When the reaction C3H4F3S* + H* → CF3C2H4SH at a full inhibitor layer of CF3C2H4SH (bound by CF3C2H4SH + OH* → C3H4SF3* + H2O; 2.7 per nm²) on amorphous Al2O3 film surface with an areal OH density of 7.2/nm² (lateral cell area: 1.11 nm²) is calculated with r2SCAN+rVV10 (remark: one patch of a glass that a learned potential made; the slab has a lower form), the Bader charge of the reacting O atom at the transition state is -1.60 e, the Bader charge of the reacting Al atom at the transition state is 2.56 e, the Bader charge of the reacting H atom at the transition state is 0.38 e and the Bader charge of the reacting S atom at the transition state is -0.53 e. We ran optB88-vdW//rev-vdW-DF2 on CH3C(CH2)N* dissociation to CH3C(CH)N* + H* over the hexagonal MoSi2(10-11) surface with Si termination (remark: not checked against measurements) and found that its reaction energy E_rxn, non-interacting separate adsorbates is -0.22 eV. When the gas-phase reaction ZnI2 + HF → ZnFI + HI is calculated with transition-state theory on PBE0-D3(BJ) (remark: not checked against measurements; the saddle lies below the separated products; the barrier from the reactants' complex may be much higher), the lg(k′/s⁻¹) at 200 °C and 100 Pa coreactant partial pressure, pseudo-first-order is -2.6, the lg(k′/s⁻¹) at 300 °C and 100 Pa coreactant partial pressure, pseudo-first-order is -1.4 and the lg(k′/s⁻¹) at 400 °C and 100 Pa coreactant partial pressure, pseudo-first-order is -0.5. We ran DD-PBE0 on HSE06 geometries on a boron substitutional on carbon (BC) in 4H-SiC (4H polytype, charge 0, spin 1/2, on the quasi-cubic site of C, about C1 symmetry, nucleus: C with 4 Si at 1.87 to 1.89 Å, 3.07 Å from the atom with the most spin) and found that its ¹³C isotropic hyperfine parameter a_iso is 2.61 MHz, its anisotropic ¹³C HFC A_aniso (A∥ = A_iso + 2A_aniso) is 2.80 MHz and its Voronoi spin population of the atom is 0.025 electrons. We ran rev-vdW-DF2 on the Mo-on-N defect at an inner N position in a single layer of MoSi2N4 in vacuum and found that its preferred charge state when the Fermi level lies at the middle of the band gap is 0.00 e. When the reaction [C2H3O2]* + Hf(MeCp)2Me(OMe) → Me* + [C2H3O2]Hf(MeCp)2(OMe)* (Hf(MeCp)2Me(OMe) = methoxo(methyl)bis(methylcyclopentadienyl)hafnium) at a full inhibitor layer of acetic acid (bound by AcOH + OH* → C2H3O2* + H2O; 6.7 per nm²) on amorphous HfO2 film surface with an areal OH density of 6.7/nm² (10 Pa gas pressure, 1.19 nm² cell) is calculated with transition-state theory on HSE06-D3(BJ)//r2SCAN+rVV10 (remark: not checked against measurements; one patch of a glass that a learned potential made; other bonds change too; the product can fall back, so it assumes a further step that takes 1 s; with estimated vibrations), the lg(r_net / s⁻¹) per site, competing pathways excluded, T = 150 °C is -28.4, the lg(r_net / s⁻¹) per site, competing pathways excluded, T = 250 °C is -26.2 and the lg(r_net / s⁻¹) per site, competing pathways excluded, T = 350 °C is -24.8. When the reaction O-H* + SiH2(NEt2)2 → O-SiH(NEt2)2* + H2 (SiH2(NEt2)2 = bis(diethylamino)silane) on amorphous SiO2 film surface with an areal OH density of 4.1/nm² (lateral cell area: 1.45 nm²) is calculated with r2SCAN+rVV10 (remark: one patch of a glass that a learned potential made; the slab has a lower form), the Bader charge of the reacting O atom at the transition state is -1.56 e and the Bader charge of the reacting Si atom at the transition state is 3.08 e. When an In atom (with a share of the trapped electrons; neighbours O at 2.16, 2.19, 2.35 and 2.44 Å; nearest metal In at 2.97 Å; 4.5 Å from the defect) at interstitial H (charge -1; as a hydroxyl; nearest metals Zn at 2.5 Å, In at 2.7 Å, Zn at 2.7 Å, Ga at 3.0 Å and Zn at 3.2 Å) in low-density a-InGaZnO4 (ρ = 5.24 g/cm³) is calculated with r2SCAN meta-GGA (remark: not checked against measurements; a learned potential made the glass; metals trap two of the electrons, and in HSE06 such forms are almost never as stable as charge +1; includes a lasting rearrangement of the glass; without the cell's charged background, about 0.2 eV higher per unit of positive charge; with the core hole its sign may differ), the initial-state In 1s binding energy relative to the average for indium in the defect-free film is -0.04 eV and the initial-state chemical shift of the In 1s XPS binding energy from the same atom's defect-free value is -0.07 eV. We ran HSE06 (partly with r2SCAN force constants) + T-matrix and Boltzmann transport on a cadmium substitutional on gallium (CdGa) in zinc-blende GaAs in #216 (q = -1, n_def = 1 × 10²⁰ cm⁻³, no scattering by free carriers) (remark: the same calculation in r2SCAN missed its lab check on dopants that give free carriers) and found that its average defect scattering rate of 0.5 THz phonons from mass contrast alone is 0.0041 ns⁻¹, its average defect scattering rate of 1 THz phonons from mass contrast alone is 0.088 ns⁻¹, its average defect scattering rate of 1.5 THz phonons from mass contrast alone is 0.87 ns⁻¹, its average defect scattering rate of 2 THz phonons from mass contrast alone is 9.4 ns⁻¹, its average defect scattering rate of 3 THz phonons from mass contrast alone is 8.7 ns⁻¹ and its average defect scattering rate of 4 THz phonons from mass contrast alone is 1.7 ns⁻¹. When dissociative electron capture by gaseous MoF3 to give MoF2 + F⁻ is calculated with CCSD(T)//ωB97X-D3(BJ) (remark: not checked against measurements), the thermodynamic energy threshold E_thr at 0 K is 2.07 eV. When adsorbed CF4 on W(110) is calculated with r2SCAN+rVV10//rev-vdW-DF2 (remark: the same calculation in rev-vdW-DF2 missed its lab check), the adsorption energy, with more negative values meaning stronger binding is -0.21 eV and the formation energy referenced to gas-phase HF, CH4 and H2 is 2.32 eV. When breakdown of CH3NCH already adsorbed on Al-terminated θ-CuAl2(001) into co-products CH3N* and CH* is calculated with harmonic transition-state theory on optB88-vdW//rev-vdW-DF2 (remark: the same calculation in rev-vdW-DF2 missed its lab check on barriers), the log10 k_fwd (s⁻¹) at 200 °C is 2.9, the log10 k_fwd (s⁻¹) at 300 °C is 4.7, the log10 k_fwd (s⁻¹) at 400 °C is 6.0 and the log10 of the reverse rate constant in s⁻¹ at 300 °C, per site at unit coverages is -6.7. We ran r2SCAN+rVV10//rev-vdW-DF2 on cyclo-CH2CH2CHCHCH_ads at the Ir(111) surface (remark: the same calculation in rev-vdW-DF2 missed its lab check) and found that its E_f (vs. CH4(g), H2(g)) is 3.92 eV. We ran r2SCAN meta-GGA on η-Ni2Nb3Si (crystal structure from r2SCAN) and found that its G/A (ballistic) across (001) is 0.272 ×10¹⁵ S/m², its G/A (ballistic) across (110) is 0.276 ×10¹⁵ S/m² and its G/A (ballistic) across (111) is 0.280 ×10¹⁵ S/m². When interstitial tantalum (Ta_{i}) in rock-salt PbS is calculated with r2SCAN+rVV10 with HSE06 band edges + a hydrogenic model with r2SCAN's band mass (remark: a lower state may be missing; spin-orbit coupling matters here, and is left out; less sure for a partly filled d or f shell; this method missed its lab check), the E(+4/+3) - E_VBM is 0.79 eV, the E_CBM - E(+4/+3) is 0.02 eV, the E(+3/+2) - E_VBM is 0.80 eV, the E_CBM - E(+3/+2) is 0.01 eV, the E(+2/+1) - E_VBM is 0.80 eV and the E_CBM - E(+2/+1) is 0.00 eV. When F on O's site in amorphous In-Ga-Zn oxide (In:Ga:Zn = 10:1:1) (at an O site originally bonded to Ga at 1.86 Å, Ga at 1.87 Å, Zn at 1.97 Å, Fermi level at the conduction band minimum, against ½F2 and ½O2) is calculated with HSE06 hybrid DFT (remark: a learned potential made the glass; not checked against measurements; one site in one model), the defect formation energy, q = +1 is -1.44 eV.